GGA-PBEsol run on lead titanium tin oxide Pb3Ti2SnO9 (space group P4/mmm), under an applied pressure of 3 GPa finished: electron band mass = 0.68 m0
GGA-PBEsol run on GeN4Si2 (space group Pm), under biaxial strain of +1.5% in the (100) plane finished: electron band mass = 0.38 m0
GGA-PBEsol run on Sn3GeO8 (space group Pmmm), -1% biaxial strain in the (001) plane finished: electron band mass = 0.19 m0
rev-vdW-DF2 run on gallium aluminum indium nitride Ga3Al2InN6 (space group P31m) finished: electron band mass = 0.19 m0
GGA-PBE run on HfZrO4 (space group P-4m2), +3.38% shear strain between [110] and [001] finished: electron band mass = 0.92 m0
GGA-PBEsol run on CaGaO6SbSr (space group I-4) finished: electron band mass = 0.33 m0
r²SCAN run on magnesium metasilicate (space group C2/m) finished: electron band mass = 0.40 m0
GLLB-SC run on PbSSeSn, two-dimensional crystal, biaxial in-plane strain ε = +0.75% finished: electron band mass = 0.20 m0
PBEsol+D3 run on gallium monosulfide, two-dimensional crystal finished: electron band mass = 0.52 m0
rVV10 run on MoWTe4 (space group P-6m2) finished: electron band mass = 0.50 m0
GGA-PBEsol run on lanthanum lithium gallium oxide La4LiGaO8 (space group C2/m) finished: electron band mass = 0.85 m0
GGA-PBE run on bismuth antimonate (space group Cmmm) finished: electron band mass = 0.37 m0